DFT results

crystal  system  theory  remark  result
(2×1)-O phase on Mo(110), with half a monolayer of O in threefold hollow sites  one impact of a neutral 50 eV Ar atom, perpendicular impact on a slab at 0 K, lateral offsets of 0.72 Å from O lying 1.1 Å above the uppermost host atom and 0.97 Å from Mo lying 0.1 Å below it, depth positive below that atom  r2SCAN molecular dynamics  one trajectory, not a mean  distance from the projectile to its nearest atom (at 0.8 fs) 3.30 Å; distance from the projectile to its nearest atom (at 5 fs) 2.67 Å; distance from the projectile to its nearest atom (at 9.2 fs) 2.06 Å; distance from the projectile to its nearest atom (at 13.6 fs) 1.56 Å; distance from the projectile to its nearest atom (at 18.5 fs) 1.39 Å; distance from the projectile to its nearest atom (at 26 fs) 1.52 Å
fluorine-terminated silicon (100) in the 2×1 reconstruction (one F at each end of every dimer)  one impact of a neutral 50 eV Ar atom, incidence at 75° to the normal, projectile path 1.24 Å from F raised 1.5 Å above the top and 0.74 Å from F raised 1.5 Å above the top, 0 K slab, depths from the highest atom of the host, negative above it  r2SCAN molecular dynamics  one trajectory, not a mean  distance from the projectile to its nearest atom (at 98.2 fs) 3.40 Å
amorphous SiO2 with 1.4 free OH per nm²  one impact of a neutral 5 eV Cl atom, incident along the normal, aimed at a point 0.1 Å from the highest Si atom, on a line that passes 1.28 Å from O at the top and 1.96 Å from H 0.1 Å above the top, slab at 0 K, depths below the host's highest atom, negative above it  r2SCAN molecular dynamics  one trajectory, not a mean; a learned potential made the glass  distance from the projectile to its nearest atom (at 118.3 fs) 2.40 Å; distance from the projectile to its nearest atom (at 158.6 fs) 2.17 Å; distance from the projectile to its nearest atom (at 239.6 fs) 2.60 Å; distance from the projectile to its nearest atom (at 280.1 fs) 2.44 Å; distance from the projectile to its nearest atom (at 320.6 fs) 2.66 Å; distance from the projectile to its nearest atom (at 401.6 fs) 2.87 Å
bare W(100) slab  one impact of a neutral 15 eV He atom, θ = 0° from the surface normal, impact parameter b = 1.18 Å (W, top layer) and 1.37 Å (W, depth 1.5 Å), T_slab = 0 K, depth = 0 at the topmost host atom, negative above  r2SCAN molecular dynamics  one trajectory, not a mean  distance from the projectile to its nearest atom (at 614.8 fs) 1.92 Å
chlorinated monoclinic HfO2(-111), with 2.3 terminal Cl and 6.9 bridging Cl per nm²  one impact of a neutral 25 eV Ar atom, incident along the normal, aimed at a point 0.1 Å from the middle of the widest gap between the top atoms, on a line that passes 0.14 Å from O 0.6 Å below the top and 1.89 Å from Hf 0.1 Å below the top, slab at 0 K, depths below the host's highest atom, negative above it  r2SCAN molecular dynamics  one trajectory, not a mean  distance from the projectile to its nearest atom (at 1.2 fs) 3.69 Å; distance from the projectile to its nearest atom (at 7.1 fs) 3.25 Å; distance from the projectile to its nearest atom (at 13 fs) 2.90 Å; distance from the projectile to its nearest atom (at 19.1 fs) 2.60 Å; distance from the projectile to its nearest atom (at 25.4 fs) 2.36 Å; distance from the projectile to its nearest atom (at 32.1 fs) 2.23 Å
a-Al2O3 with F (reconstructed)  one impact of a neutral 25 eV H atom, perpendicular impact on a slab at 0 K, lateral offsets of 1.32 Å from F lying 0.7 Å above the uppermost host atom and 1.45 Å from Al lying 0.5 Å below it, depth positive below that atom  r2SCAN molecular dynamics  one trajectory, not a mean; a learned potential made the glass  distance from the projectile to its nearest atom (at 5.7 fs) 0.92 Å; distance from the projectile to its nearest atom (at 6.5 fs) 0.62 Å; distance from the projectile to its nearest atom (at 10.3 fs) 0.84 Å; distance from the projectile to its nearest atom (at 13.4 fs) 1.65 Å; distance from the projectile to its nearest atom (at 16.4 fs) 1.64 Å; distance from the projectile to its nearest atom (at 20.3 fs) 2.96 Å